Calculated properties

## Sc2TeSe (R3m)
DFT (r2SCAN) results
net magnetization: 0.00 Bohr magnetons per atom

## AgCu₉ (Pmmm, orthorhombic), (1 1 1) facet
DFT (r2SCAN) results
electron work function: 4.59 eV

## Ca4HfN4 (P-1)
r2SCAN+rVV10 results
bulk modulus: 97 GPa

## TlCu23Ta8Se32 (P-42m)
r2SCANh results
calculated electronic band gap Eg with SOC included: 1.21 eV
mass density: 6.14 g cm⁻³
formation energy ΔEcp relative to the most competing phases: 37 meV per atom

## BiCa₂ (I4/mmm, tetragonal)
r2SCAN+rVV10 results
shear modulus G: 28 GPa
modulus of elasticity in tension: 66 GPa

## In₂Eu₄N (I4₁/amd, tetragonal), (1 1 2) facet
DFT (r2SCAN) results
electron work function: 2.45 eV

## Zr₂Sb (I4/mmm, tetragonal)
DFT (r2SCAN) results
ΔEf: -0.74 eV/atom

## MnLa₂BaO₅ (P4/mbm, tetragonal)
DFT (r2SCAN) results
mass density: 6.62 g cm⁻³
cohesion energy: 6.17 eV/atom

## NdH₂Br (R3̄m, rhombohedral)
an optimally tuned hybrid (PBE-based) results
remark: 4f levels left out
excess of the minimum direct energy gap over Eg as predicted by the optimally tuned hybrid: 0.19 eV
short-range HFX fraction αSR (tuned): 31.2 %
spread of the WF selected for tuning: 2.17 Å²

## MgGa2SiN4 (I-42m), (110) surface
band alignment (HSE06, as a correction to r2SCAN+rVV10) results
remark: from the mean of two faces 0.9 eV apart
HSE06 minimum band offset relative to rutile TiO₂: -1.70 eV
HSE06 hole injection barrier from rutile TiO₂: -1.70 eV
HSE06 conduction band minimum of the most stable surface referenced to the rutile TiO₂ CBM: 2.72 eV

## 211 MAX phase AlZr₂C
DFT (r2SCAN) results
shear modulus G: 98 GPa
modulus of elasticity in tension: 236 GPa

## AlPd₅ (Pnma, orthorhombic)
DFT (r2SCAN) results
V/N: 14.6 Å^3/atom